Calculations on trigonal YScSeS (No. 156) with PBE yield a density of 4.80 g/cm³, an energy above competing phases of 106 meV/atom, a cohesive energy of 5.25 eV/atom and a states at Fermi level of 0.64 per eV per atom.